First-principles data

| Crystal | Case | Functional | Remark | Initial-state Ga 1s binding energy relative to the average for gallium in the defect-free film [eV] | Initial-state Ga 1s core-level shift (CLS) from the same atom's binding energy in the pristine structure [eV] |
|---|---|---|---|---|---|
| am-InGaZnO4 | Ga atom (bonded to 6 O; to 5 O without the defect; 2.63 Å from the defect) at interstitial H (charge -1; as a hydroxyl; nearest metals Zn at 2.5 Å, Ga at 2.6 Å, Ga at 2.6 Å, Zn at 2.7 Å and In at 3.0 Å) | r²SCAN | not checked against measurements; a learned potential made the glass; it may ionize in a larger cell; metals trap two of the electrons, and in HSE06 such forms are almost never as stable as charge +1; includes a lasting rearrangement of the glass; without the cell's charged background, about 0.2 eV higher per unit of positive charge; with the core hole its sign may differ | -0.27 | -0.15 |
| amorphous In-Ga-Zn oxide (In:Ga:Zn = 1:3:2) | Ga atom (bonded to 4 O; 3.73 Å from the defect) at interstitial H (charge -1; as H on metal; nearest metals Zn at 1.7 Å, Zn at 1.7 Å, Ga at 2.8 Å, Ga at 3.0 Å and Ga at 3.4 Å) | r²SCAN | not checked against measurements; a learned potential made the glass; usually not the lowest form at this charge; without the cell's charged background, about 0.2 eV higher per unit of positive charge; with the core hole its sign may differ | 0.24 | -0.01 |
| am-Ga2O3 | Ga atom (bonded to 5 O; to 4 O without the defect; 2.93 Å from the defect) at interstitial H (charge -1; as a hydroxyl; nearest metals Ga at 2.3 Å, Ga at 2.5 Å, Ga at 2.6 Å, Ga at 2.9 Å and Ga at 3.2 Å) | r²SCAN | not checked against measurements; a learned potential made the glass; metals trap two of the electrons, and in HSE06 such forms are almost never as stable as charge +1; includes a lasting rearrangement of the glass; without the cell's charged background, about 0.2 eV higher per unit of positive charge; with the core hole its sign may differ | -0.38 | -0.61 |